bare Cu(111) slab, surface Cu atom (bonded to 9 Cu, and to N of the adsorbate; 0.1 Å above the adsorbate-free surface's top heavy atom; one of 3 alike) beside the adsorbed product of the step NMe2* → NMe* + CH3* (earlier: NMe2 is adsorbed alone), areal coverage of 1.14 per square nanometer by r2SCAN ΔSCF on r2SCAN+rVV10 geometries (remark: its lab check passed, but had no case like this; the product may have lower forms) => EB(Cu 2p3/2) (EF = 0, calibrated to one experimental line) 932.57 eV, ΔBE(Cu 2p3/2) vs. the substrate peak -0.23 eV, initial-state part of BE(Cu 2p3/2) − BE(substrate Cu 2p3/2) 0.02 eV, final-state contribution to the Cu 2p3/2 core-level shift relative to the substrate peak -0.25 eV
clean Cu₂O(111), surface Cu atom (bonded to H and O, and to Si of the adsorbate; 0.6 Å below the adsorbate-free surface's top heavy atom; one of 2 alike) beside reacted Si2H6 (split into SiH3 (on Cu and O) and SiH3 (on Cu)), areal coverage of 0.81 per square nanometer by PBEsol ΔSCF on r2SCAN+rVV10 geometries (remark: its lab check passed, but had no case like this; another termination may be more stable; the surface is metastable, as it has a lower form; includes a rearrangement of the slab; its calibration, in a metal, may not carry over; other products may be lower; less sure for a transition metal in a compound) => Cu 2p3/2 BE (vs. E_vac of the adsorbate-free surface, one-point calibration to experiment) 938.30 eV